Computed values

Within HSE06, a W-for-Mo substitution (W_Mo) in MoNb₂Si₂ (space group P4/mbm, #127) (1/6 substitution) is found to have an energy of substitution of 0.31 eV.